Sn2Ge3Pb3 (P3m1)
functional: r2SCAN
density: 6.819 g/cm³
mean distance to the nearest neighbour: 2.726 Å
lattice constant a: 4.505 Å
lattice constant c: 14.92 Å
mean distance from the Pb site to its 4 nearest neighbours: 2.835 Å

AlSc3N4 (Pmmm)
functional: PBEsol
density: 4.285 g/cm³
mean distance to the nearest neighbour: 2.157 Å
lattice constant a: 3.092 Å
lattice constant b: 4.423 Å
lattice constant c: 6.173 Å
mean distance from the Al site to its 6 nearest neighbours: 2.150 Å

FeTaO2Te2 (P2/m)
functional: PBEsol
density: 8.332 g/cm³
mean distance to the nearest neighbour: 2.238 Å
lattice constant a: 6.011 Å
lattice constant b: 3.102 Å
lattice constant c: 11.31 Å
β of the conventional cell: 97.90 °

InScAl2N4 (P-42m)
functional: PBEsol
density: 4.486 g/cm³
mean distance to the nearest neighbour: 1.967 Å
lattice constant a: 4.588 Å
lattice constant c: 4.744 Å
mean distance from the Sc site to its 4 nearest neighbours: 2.072 Å

Mg6S2Se3Te (P3m1)
functional: LDA
density: 3.163 g/cm³
mean distance to the nearest neighbour: 2.501 Å
lattice constant a: 4.163 Å
lattice constant c: 20.09 Å
mean distance from the Mg site to its 4 nearest neighbours: 2.541 Å

ScFeBC (P4mm)
functional: PBEsol
density: 4.848 g/cm³
mean distance to the nearest neighbour: 1.835 Å
lattice constant a: 3.352 Å
lattice constant c: 7.538 Å
mean distance from the Fe site to its 4 nearest neighbours: 2.062 Å

HfWN2 (P-6m2)
functional: PBE
density: 12.75 g/cm³
mean distance to the nearest neighbour: 2.109 Å
lattice constant a: 3.653 Å
lattice constant c: 4.399 Å
mean distance from the W site to its 5 nearest neighbours: 2.145 Å

LaPO4 (Cmcm)
functional: LDA
density: 5.795 g/cm³
mean distance to the nearest neighbour: 1.748 Å
lattice constant a: 3.848 Å
lattice constant b: 12.69 Å
lattice constant c: 5.491 Å
mean distance from the P site to its 6 nearest neighbours: 1.912 Å
measured: LaPO4 (monazite, P21/c): density = 5.08 g/cm³ (calculated from cell)

TaNbN2 (Cm)
functional: PBEsol
density: 11.77 g/cm³
mean distance to the nearest neighbour: 2.200 Å
lattice constant a: 10.62 Å
lattice constant b: 2.887 Å
lattice constant c: 5.775 Å
β of the conventional cell: 105.8 °

K3RbSeTe4 (Ima2)
functional: PBE
density: 3.367 g/cm³
mean distance to the nearest neighbour: 3.083 Å
lattice constant a: 10.37 Å
lattice constant b: 10.30 Å
lattice constant c: 14.62 Å

Ga7AlAs8 (P3m1)
functional: PBEsol
density: 5.090 g/cm³
mean distance to the nearest neighbour: 2.450 Å
lattice constant a: 3.994 Å
lattice constant c: 26.32 Å
mean distance from the As site to its 4 nearest neighbours: 2.453 Å

TiNbC2 (R-3m)
functional: PBE
density: 6.382 g/cm³
mean distance to the nearest neighbour: 2.198 Å
lattice constant a: 3.120 Å
lattice constant c: 15.26 Å
mean distance from the Ti site to its 6 nearest neighbours: 2.190 Å

W2Re2Se7Te (P3m1)
functional: PBE+D3(BJ)
density: 9.731 g/cm³
mean distance to the nearest neighbour: 2.542 Å
lattice constant a: 3.325 Å
lattice constant c: 25.32 Å
mean distance from the Re site to its 6 nearest neighbours: 2.515 Å

V2SeTe3 (P-3m1)
functional: PBE+D3(BJ)
density: 6.858 g/cm³
mean distance to the nearest neighbour: 2.616 Å
lattice constant a: 3.480 Å
lattice constant c: 26.02 Å
mean distance from the V site to its 6 nearest neighbours: 2.634 Å

SnTe (F-43m)
functional: rev-vdW-DF2
density: 4.456 g/cm³
mean distance to the nearest neighbour: 3.101 Å
lattice constant a: 7.161 Å
shortest distance from Sn to another atom: 3.101 Å
measured: SnTe (Fm-3m): density = 6.48 g/cm³

InGaAlP3 (P3m1)
functional: PBEsol
density: 3.850 g/cm³
mean distance to the nearest neighbour: 2.383 Å
lattice constant a: 3.954 Å
lattice constant c: 9.699 Å
mean distance from the P site to its 4 nearest neighbours: 2.424 Å